[transition-state theory on rev-vdW-DF2//r2SCAN+rVV10] β-Si3N4(0001) with mixed NH2 (6.0 per nm²) and NH (6.0 per nm²) termination, reaction N-SiH(NMe2)2* + N2H4 → N-SiH(NMe2)(NHNH2)* + HNMe2 (co-reactant's ligand exchange; following N-H* + SiH(NMe2)3 → N-SiH(NMe2)2* + HNMe2; the grafted Si is bonded to one NH of the surface), 1.50 nm² cell (remark: r2SCAN+rVV10 missed its lab check on barriers; a higher saddle may lie on the way): log10[k(300 °C)/s⁻¹], starting from the adsorbed state = -0.5, log10[k(400 °C)/s⁻¹], starting from the adsorbed state = 1.3
[a collision-limit estimate on ωB97M(2)//PBE0-D3(BJ)] gas-phase reaction Sn(OH)2 → Sn(OH) + OH (remark: not checked against measurements): log10 of the upper limit to the high-pressure-limit rate constant (s⁻¹) at 200 °C = -27.3, log10 of the upper limit to the high-pressure-limit rate constant (s⁻¹) at 300 °C = -19.5, log10 of the upper limit to the high-pressure-limit rate constant (s⁻¹) at 400 °C = -14.0
[ωB97X-D3(BJ)] gaseous CCl2Br2, name: dibromodichloromethane: zero-point energy = 0.241 eV, lowest harmonic vibrational frequency = 159 cm-1, highest harmonic frequency = 828 cm-1
[ωB97M-V/SMD//B3LYP-D4] Ge–H bond oxidation in GeH2(GeH3)-H (germanium cluster model) by aqueous peracetic acid (PAA), 3 further explicit waters, etchant at 1 mol/L, one-step oxidation (remark: this method missed its lab check; B3LYP-D4 and ωB97M-V disagree, so the saddle may be misplaced; probably too high, as this functional overestimates saddles with a long O-O bond; ωB97M-V's barriers for Ge and SiGe are far above those from measured etch rates): in vacuo electronic energy contribution to the free energy of activation at 25 °C = 103.3 kJ mol⁻¹, ΔΔG‡_solv (continuum model, 25 °C) = -15.0 kJ mol⁻¹, ΔZPVE term in ΔG‡ (25 °C) = -4.2 kJ mol⁻¹, thermal enthalpy term in the activation free energy at 25 °C = 2.6 kJ mol⁻¹, entropy correction (-TΔS) to the Gibbs activation energy at 25 °C = 43.4 kJ mol⁻¹
[r2SCAN-D4//ωB97X-D3(BJ)] gas-phase dissociative electron attachment e⁻ + CH2SiMe3 → CH3Si(CH)(CH3)2⁻ + H, parent molecule: trimethylsilylmethyl radical (remark: not checked against measurements): thermochemical reaction threshold ΔE(0 K) = 3.47 eV
[PBEsol] tetragonal (P42/nmc) ZrO2 with Al on 6.25% of the cation sites and compensating vacancies on 1.56% of the O sites, clamped to the polar phase's (111) plane at +3% biaxial strain, in its own lowest orientation, one quasi-random Zr30Al2O63 cell (remark: not checked against measurements; the tetragonal cell is distorted, and is tetragonal only on average): minimum pseudocubic lattice parameter = 5.101 Å, bpc (apc ≤ bpc ≤ cpc) = 5.112 Å, longest pseudocubic lattice parameter = 5.229 Å
[transition-state theory on r2SCAN+rVV10 (no better than guessing on published processes)] amorphous MoO3 with 4.1 OH per nm² (a model of molybdenum's native oxide) versus amorphous HfO2 with 6.7 OH per nm², initial uptake of MoO2Cl2 after the inhibitor 3-hexyne (100 Pa; a layer with a one-molecule gap in each cell wherever it stays), precursor at 10 Pa (remark: this method missed its lab check on sticking probabilities; first steps on ideal surfaces, not a film's selectivity; one patch of a glass that a learned potential made; this approach missed its lab check on selectivity; uptake on oxidised Mo is rough): lg of the uptake rate on surface-oxidised Mo relative to that on HfO2, at 250 °C = -5.4, lg of the uptake rate on surface-oxidised Mo relative to that on HfO2, at 400 °C = -5.2
[DD-RSH-CAM] wurtzite beryllium monoxide, substitutional zinc impurity at the beryllium site (Zn_{Be}): lower limit of the stable charge states = -2 e
[r2SCAN] Ga2O3 (amorphous), O atom (bonded to 3 Ga; 2.40 Å from the defect) (the lower in coupling of 2 such) at an O vacancy holding two H (charge 0; as two H on metals; the missing O was bonded to 4 Ga; nearest metals Ga at 1.8 Å, Ga at 2.1 Å, Ga at 2.2 Å, Ga at 2.3 Å and Ga at 3.2 Å) (remark: such values missed their lab check; a learned potential made the glass): ¹⁷O quadrupolar coupling constant C_Q = -4.69 MHz, EFG asymmetry parameter η = 0.87
[PBEsol ΔSCF on HSE06 geometries] amorphous SiO2 on amorphous InGaZnO4, In atom (bonded to 4 O at 2.03 to 2.49 Å and 1 N at 2.09 Å; bonded to the added N; at the interface) at an O vacancy with added N (charge -1; 0.9 Å into the amorphous InGaZnO4 from the interface) in a stack (remark: atoms' shifts narrowly missed their lab check; one small model of the interface): In 3d binding energy shift with respect to the same atom without the defect = -0.81 eV, initial-state contribution to the In 3d core-level shift relative to the same atom without the defect = -0.69 eV, core-hole screening contribution to the In 3d shift with respect to the same atom in the absence of the defect = -0.12 eV
[RPBE//rev-vdW-DF2] CH2OH(a) → CH2(a) + OH(a), RhAl(110), Al/Rh termination (remark: not checked against measurements): surface reaction energy ΔE, each adsorbate in its own cell = -0.21 eV
[r2SCAN+rVV10] freestanding (001)-oriented film of SnO2 in the α-PbO2 structure (Pbcn, 7 cation layers thick), indexed on a 4.7 × 5.7 × 5.2 Å cell, bare (remark: not checked against measurements): mean Bader charge of the cations in cation layer 1, counted inward from the surface and averaged over the two faces = 2.47 e, mean Bader charge of the cations in cation layer 2, counted inward from the surface and averaged over the two faces = 2.59 e, mean Bader charge of the cations in cation layer 3, counted inward from the surface and averaged over the two faces = 2.59 e, mean Bader charge of the cations in cation layer 4, counted inward from the surface and averaged over the two faces = 2.60 e